Calculated properties

sphalerite-structure Al<sub>0.75</sub>Sc<sub>0.25</sub>N:(Mg,Si) with 2.08 at.% Mg and 2.08 at.% Si relative to all cations, stress-free, one quasi-random Al34Sc12SiMgN48 cell | r²SCAN+rVV10 | effective coordination number of Si 4.0 | mean bond length of Si 1.787 Å | effective coordination number of N 3.8 | mean bond length of N 1.931 Å